[vdW-DF2] EtI adsorbed on TiN(111), with a full layer of O in the places of the next N, and H on one O in three, intact molecule, surface coverage 1.08 nm^-2 (remark: not checked against measurements; an idealized termination): adsorption energy (negative if bound) = -0.51 eV
[RPA+rSE@PBEsol//r2SCAN+rVV10] HfCl₄ adsorption on fluorinated bixbyite Y₂O₃(111), bridging F coverage 3.1 nm⁻², intact molecule, surface coverage 0.52 nm^-2 (remark: not checked against measurements; partly dissociated, with a bond stretched by over 18%): adsorption energy (negative if bound) = -3.25 eV
[optB88-vdW//rev-vdW-DF2] IrCp(CO)2 adsorbed on Si-terminated IrSi(011) (axes b < a < c) (remark: the same calculation in rev-vdW-DF2 missed its lab check): adsorption energy (negative if bound) = -2.04 eV, formation energy (against Ir(s), CH4(g), H2O(g) and H2(g)) = 8.08 eV
[r2SCAN+rVV10] atomic F adsorbed on hydroxylated β-Ga2O3(010), with 5.8 terminal OH and 5.8 bridging OH per nm², coverage 0.73 per nm² (remark: not checked against measurements; a bond of the surface opens): adsorption energy (negative if bound) = -2.30 eV, adsorption energy (against half a free F2 molecule) = -1.44 eV
[r2SCAN+rVV10] MoOCl4 adsorbed on amorphous SiO2 with 4.1 Si-CH3 per nm², coverage 0.69 per nm², intact (remark: not checked against measurements; one small patch, and a learned potential made the glass): adsorption energy (negative if bound) = -0.54 eV
[r2SCAN+rVV10//rev-vdW-DF2] Mo((CH3)3CN)2(N(CH3)2)2 adsorbed on Mo/N-terminated β-Mo2N(001) (remark: the same calculation in rev-vdW-DF2 missed its lab check): adsorption energy (negative if bound) = -6.24 eV, formation energy (against Mo(s), CH4(g), NH3(g) and H2(g)) = 5.76 eV
[RPBE//rev-vdW-DF2] HI adsorbate on Mo(321) (remark: the same calculation in rev-vdW-DF2 missed its lab check): adsorption energy (negative if bound) = -0.42 eV
[r2SCAN+rVV10] AlCl₃ adsorbed at the bare (001) facet of anatase-phase TiO₂, intact molecule, surface coverage 0.78 nm^-2 (remark: not checked against measurements; partly dissociated, with a bond stretched by over 18%; the real surface's reconstruction is left out; counts from the monomer, though the vapour can be largely dimers; a bond of the surface opens): adsorption energy (negative if bound) = -4.49 eV
[ωB97M-V//r2SCAN+rVV10] GaMe3 adsorbed on amorphous Al2O3 with 7.2 OH per nm², intact molecule, surface coverage 0.90 nm^-2 (remark: not checked against measurements; one small patch, and a learned potential made the glass; the surface is metastable, as it has a lower form; a bond of the surface opens): adsorption energy (negative if bound) = -1.34 eV
[HSE06-D3//r2SCAN+rVV10] CH3COOH/MgO(100) (clean surface), intact molecule, surface coverage 0.71 nm^-2 (remark: at best metastable, as a reacted form is lower in r2SCAN+rVV10): adsorption energy (negative if bound) = -0.66 eV
[RPBE-D3//r2SCAN+rVV10] BCl₃ on Si(111) whose top Si atoms each carry one H, intact molecule, surface coverage 0.87 nm^-2 (remark: not checked against measurements): adsorption energy (negative if bound) = -0.25 eV
[ωB97M-V//r2SCAN+rVV10] AlCl₃/hydroxylated m-ZrO₂(001), bridging OH density 7.5 nm⁻², intact molecule, surface coverage 0.93 nm^-2 (remark: not checked against measurements; counts from the monomer, though the vapour can be largely dimers): adsorption energy (negative if bound) = -2.92 eV
[RPBE//rev-vdW-DF2] SiCl₃N(CH₃)₂ on the mixed nickel/silicon-terminated NiSi (111) surface (remark: the same calculation in rev-vdW-DF2 missed its lab check): adsorption energy (negative if bound) = 0.61 eV, formation energy (against CH4(g), NH3(g), SiH4(g), HCl(g) and H2(g)) = 0.42 eV
[r2SCAN+rVV10] Ti(OiPr)4 adsorbed on Ge(100)-(2×1), with one H on each dimer atom, intact molecule, surface coverage 0.39 nm^-2 (remark: not checked against measurements): adsorption energy (negative if bound) = -0.74 eV
[r2SCAN+rVV10] HCOOH(ads) on clean Ta(110), intact molecule, surface coverage 0.81 nm^-2 (remark: this method missed its lab check): adsorption energy (negative if bound) = -2.71 eV
[ωB97M-V//r2SCAN+rVV10] Pt(MeCp)Me3 adsorbed on hydroxylated monoclinic HfO2(-111), with 2.3 terminal OH and 2.3 bridging OH per nm², coverage 0.76 per nm², intact (remark: not checked against measurements): adsorption energy (negative if bound) = -1.09 eV
[vdW-DF2] PH₃ adsorbed on Ru(0001)-(2×2)-O with 0.25 ML O in hcp hollows, intact molecule, surface coverage 0.99 nm^-2 (remark: not checked against measurements; at best metastable, as a reacted form is lower in r2SCAN+rVV10): adsorption energy (negative if bound) = -1.29 eV
[optB88-vdW//rev-vdW-DF2] C2H4 adsorbed on Ir(111) precovered with 3.9 I per nm², 1.03 nm² cell (remark: the same calculation in rev-vdW-DF2 missed its lab check on clean surfaces): adsorption energy (negative if bound) = -1.18 eV, change in adsorption energy from the clean surface (positive if weaker) = 0.17 eV
[RPBE-D3//r2SCAN+rVV10] CF₄ on the clean bixbyite In₂O₃(111) surface, intact molecule, surface coverage 0.56 nm^-2 (remark: not checked against measurements): adsorption energy (negative if bound) = -0.12 eV
[RPBE-D3//r2SCAN+rVV10] HF on amorphous Si₃N₄ (4.3 F and 4.3 NH per nm²), intact molecule, surface coverage 0.86 nm^-2 (remark: not checked against measurements; one small patch, and a learned potential made the glass; the surface is metastable, as it has a lower form): adsorption energy (negative if bound) = -0.52 eV
[RPBE-D3//r2SCAN+rVV10] Hf(NMe2)4 adsorbed on Si0.5Ge0.5(100)-(2×1), with one Cl on each dimer atom, intact molecule, surface coverage 0.82 nm^-2 (remark: not checked against measurements; one random arrangement of the alloy; at best metastable, as a reacted form is lower in r2SCAN+rVV10): adsorption energy (negative if bound) = -0.19 eV
[optB88-vdW//rev-vdW-DF2] CH₃C(CH₂)NC(CH₃)NC(CH₃)CH₃ adsorbed on Ni-terminated δ-Ni₂Si(100) (axes b < a < c) (remark: the same calculation in rev-vdW-DF2 missed its lab check): adsorption energy (negative if bound) = -2.82 eV, formation energy (against CH4(g), NH3(g) and H2(g)) = 6.19 eV
[HSE06-D3//r2SCAN+rVV10] OH adsorbed on GaN(0001), with OH on three in four of the top Ga atoms and H2O on the rest, intact molecule, surface coverage 0.95 nm^-2 (remark: not checked against measurements; a self-trapped state could be lower; the gap nearly closes, so it's sensitive to the cell and method; the slab has an unscreened polarization field; the surface is metastable, as it has a lower form; at best metastable, as a reacted form is lower in r2SCAN+rVV10; a bond of the surface opens): adsorption energy (negative if bound) = 0.10 eV
[vdW-DF2] SiCl₄(ads) on clean Au(111), intact molecule, surface coverage 0.86 nm^-2 (remark: the same calculation in r2SCAN+rVV10 missed its lab check; the real surface's reconstruction is left out): adsorption energy (negative if bound) = -0.39 eV
[rev-vdW-DF2] atomic N adsorbed on W(110), with half a layer of O in threefold hollows (2×1), coverage 0.88 per nm² (remark: not checked against measurements; a bond of the surface opens): adsorption energy (negative if bound) = -6.43 eV, adsorption energy (against half a free N2 molecule) = -1.27 eV
[optB88-vdW//rev-vdW-DF2] SiI3N(C(CH3)(NCH(CH3)2))(CH(CH3)2) adsorbed on Co/Si-terminated CoSi2(110) (remark: the same calculation in rev-vdW-DF2 missed its lab check; a lower, chelated state may have been missed): adsorption energy (negative if bound) = -1.09 eV, formation energy (against CH4(g), NH3(g), SiH4(g), HI(g) and H2(g)) = 2.82 eV
[RPBE//rev-vdW-DF2] SiF₃CH₃ on Si-terminated Mo₃Si(110) (remark: the same calculation in rev-vdW-DF2 missed its lab check): adsorption energy (negative if bound) = 0.15 eV, formation energy (against CH4(g), SiH4(g), HF(g) and H2(g)) = -3.22 eV